Calculated properties

- Ti9Sc8ZnN18 (P-31m): r2SCAN, from the optical spectrum plasma energy of the free electrons 3.59 eV
- Al15Si4 (I-43d): r2SCAN, from the Fermi surface mean plasma frequency 6.00 eV